Calculated properties

Compound, Space group, System, Method, Magnetic moment [Bohr magnetons per atom]
NiPtCo, Imm2, +1.5% [100] uniaxial strain, DFT (PBE), 1.0
HfNiO3, R-3, same cell size and shape as NiTiO3, AM05, 0.4